[PBEsol+D3(BJ)] Bi2Sb2S3Se3, neutral V_{Se} defect (next to 3 Bi and 2 Sb) in a sheet, cell size N_atoms = 30: ionization potential (IP) = 4.96 eV
[DFT-HSE06] GaAl4PAs4 (space group Imm2), (100) surface, 8.0 Å film: ionization potential (IP) = 5.87 eV
[HISS] Bi2SSe2 (space group Pnma), (001) surface, 11.5 Å film: ionization potential (IP) = 6.20 eV
[TASK] laurionite-type BaHOCl, (010)-oriented surface, film thickness 4.8 Å: ionization potential (IP) = 6.22 eV
[r2SCAN+D3(BJ)] Sc2S2BrI (space group Pmm2, No. 25), two-dimensional (2D) nanosheet, layer number N = 1 (remark: doubtful): ionization potential (IP) = 6.50 eV
[HSEsol] NiAs-type BaO, (11-20)-oriented surface, film thickness 11.2 Å: ionization potential (IP) = 2.76 eV [measured: BaO (Fm-3m): ionisation energy = 5 eV (photoemission threshold)]
[DFT (LDA)] Mg3N2 (space group R-3c, No. 167), (11-20)-oriented surface, film thickness 10.8 Å: ionization potential (IP) = 2.76 eV
[DFT-r2SCAN] InAl3N2As2 (space group P3m1, No. 156), (11-20)-oriented surface, film thickness 7.3 Å: ionization potential (IP) = 5.18 eV
[DFT-HSE06] Ta2InSe2S2 (space group Imm2, No. 44), (100)-oriented surface, film thickness 6.8 Å: ionization potential (IP) = 4.44 eV
[HSEsol] ordered AlP0.5Sb0.5 (space group R3m, No. 160), (11-20)-oriented surface, film thickness 10.3 Å: ionization potential (IP) = 5.39 eV
[DFT-r2SCAN] Ag2HgGeSSe3 (space group Cm, No. 8), (010)-oriented surface, film thickness 8.3 Å: ionization potential (IP) = 6.07 eV
[HISS] SrFeO6I (space group P312, No. 149), (11-20)-oriented surface, film thickness 5.2 Å (remark: not the ground state): ionization potential (IP) = 7.64 eV
[DFT-PBEsol] Li3Ba2NbN4 (space group C2/c), (001) surface, 14.3 Å film: ionization potential (IP) = 3.12 eV
[DFT (LDA)] Tl2MnGeCl6 (space group R-3, No. 148), (10-10)-oriented surface, film thickness 8.3 Å (remark: not the ground state): ionization potential (IP) = 5.80 eV
[WC] Ge4S2SeTe (space group P21/m), (010) surface, 9.8 Å film: ionization potential (IP) = 4.66 eV
[vdW-DF3-opt1] LiTlSe2 (space group I-42d, No. 122), (110)-oriented surface, film thickness 6.3 Å: ionization potential (IP) = 5.87 eV
[DFT-PBEsol] CdZnSSe (space group Pmn21), (110) surface, 14.0 Å film: ionization potential (IP) = 5.81 eV
[r2SCAN+rVV10] MgMn2F6 (space group R-3), (0001) surface, 5.1 Å film: ionization potential (IP) = 6.39 eV
[DFT-PBEsol] CdSnHg2Se4 (space group Pmn2_1, No. 31), (110)-oriented surface, film thickness 11.4 Å: ionization potential (IP) = 4.93 eV
[DFT-PBEsol] MgCd2HgTe4, slab cut parallel to the (11-20) plane, roughly 9 Å in thickness, outermost Te sites occupied by S: ionization potential (IP) = 5.50 eV
[DFT-HSE06] NaCoF3 (space group Pnma, No. 62), (100)-oriented surface, film thickness 5.6 Å (remark: not the ground state): ionization potential (IP) = 6.78 eV
[DFT-PBEsol] Ag2CdSiS4 (space group I-42m), (100) surface, 8.3 Å film: ionization potential (IP) = 5.83 eV
[HSE06+D3] InSb3S6 (space group Cmc2_1, No. 36), two-dimensional (2D) nanosheet, 2 ML: ionization potential (IP) = 6.31 eV
[optB88-vdW] MgInVCl6 (space group P312), (11-20) surface, 9.5 Å film: ionization potential (IP) = 5.67 eV
[HSE06@PBE] ordered GaSe0.5S0.5 (space group P-3m1, No. 164), two-dimensional (2D) nanosheet, layer number N = 1 (remark: doubtful): ionization potential (IP) = 6.37 eV
[DFT-r2SCAN] Mg2HgS3 (space group Fdd2, No. 43), (010)-oriented surface, film thickness 18.2 Å: ionization potential (IP) = 6.51 eV
[DFT-HSE06] WTe2 (space group P-6m2), sheet, 1 layer: ionization potential (IP) = 4.99 eV
[DFT-r2SCAN] Cs2FeF6 (space group P-3m1), (11-20) surface, 12.2 Å film: ionization potential (IP) = 6.17 eV
[vdW-DF-C09] ordered Hg0.5Zn0.5Te (space group Pna2_1, No. 33), (100)-oriented surface, film thickness 7.7 Å: ionization potential (IP) = 5.23 eV
[DFT-PBEsol] InBiTe2 (space group R3m, No. 160), (11-20)-oriented surface, film thickness 6.6 Å: ionization potential (IP) = 4.28 eV
[r2SCAN+D3(BJ)-ATM] Ag2SiTe3 (space group Cc, No. 9), (010)-oriented surface, film thickness 19.9 Å: ionization potential (IP) = 5.17 eV
[DFT-PBEsol] FrGaSSe (space group P-1, No. 2), (100)-oriented surface, film thickness 11.1 Å: ionization potential (IP) = 5.21 eV